crystal; space group; case; theory; remark; smallest-magnitude principal ¹⁹⁵Pt HFCC [MHz]; platinum-195 hyperfine interaction principal value of second-largest magnitude [MHz]; principal component of A(¹⁹⁵Pt) with the largest absolute value [MHz]; core contribution to the ¹⁹⁵Pt Fermi-contact term (A1c) [MHz]
diamond cubic silicon; -; Pt–Li defect pair (Pt_Si–Li_i), charge -1, spin 1, about Cs symmetry, nucleus: Pt with 4 Si at 2.32 to 2.35 Å and 1 Li at 2.45 Å, part of the defect and with the most spin; hybrid DFT (HSE06); "transition-metal guests' couplings missed their lab check; the ground state is unsure; sensitive to the k-mesh; much of the isotropic part may be the PAW potential's error; rough, as it's sensitive to the k-mesh; the orbital term is left out, and may be large"; 77.0; 78.0; -269; -175
HZO; Pc, no. 7; Pt incorporated on the Hf sublattice (Pt_Hf), polar orthorhombic phase, Hf and Zr in alternate (001) planes, charge +1, spin 1/2, about C1 symmetry, nucleus: Pt with 6 O at 1.92 to 2.06 Å, part of the defect, 1.92 Å from the atom with the most spin; hybrid DFT (HSE06); "transition-metal guests' couplings missed their lab check; much of the isotropic part may be the PAW potential's error; the orbital term is left out, and may be large"; -393; -428; -796; -590
zinc-blende gallium(III) arsenide; -; interstitial Pt atom (Pt_i), charge +1, spin 1/2, about C1 symmetry, nucleus: Pt with 3 As at 2.36 to 2.62 Å and 3 Ga at 2.43 to 2.73 Å, part of the defect, 2.36 Å from the atom with the most spin; hybrid DFT (HSE06); "transition-metal guests' couplings missed their lab check; much of the isotropic part may be the PAW potential's error; the orbital term is left out, and may be large"; -403; -431; -634; -363